DFT results

monolayer NbOBr2 in the NbOI2 structure, in a form with no polar shift, on the polar form's lattice / r2SCAN+rVV10 (remark: not checked against measurements) / relative energy (polar phase set to zero): 29.09 meV per 8-atom cell
an NbOI2-type monolayer of NbOCl2, in a form with the cell's two metals shifted opposite ways, on the polar form's lattice / PBEsol (remark: not checked against measurements) / relative energy (polar phase set to zero): 8.91 meV per 8-atom cell
single layer of NbOI2-type NbOI2, biaxial strain ε = -2%, zero polar displacement, lattice fixed to that of the polar phase / PBEsol (remark: not checked against measurements; it has no polar well) / relative energy (polar phase set to zero): 0.0 meV per 8-atom cell